Simulation summary

Q: What does DFT-HSE06 give for a Si vacancy near the interface of SiO2 on the polar faces of 4H-SiC (model 3) (5.8 Å into the 4H-SiC from interface 1, the Si face, (0001), of 4H-SiC against SiO2, at a site bonded to 4 C) (remark: one site in one model; the defect moves or rebonds away from this site; includes a wider rearrangement of the stack; this method missed its lab check)?
A: The E(+2/+1) − EV in terms of the 4H-SiC valence band edge is 1.34 eV, the +2/+1 transition level below the CBM of 4H-SiC is 1.80 eV, the (+2/+1) charge transition level above the a-SiO₂ VBM is 3.78 eV, the thermodynamic transition level (+2/+1), energy below the conduction band minimum of amorphous SiO₂ is 3.69 eV, the E(+1/0) − EV in terms of the 4H-SiC valence band edge is 2.06 eV and the +1/0 transition level below the CBM of 4H-SiC is 1.08 eV.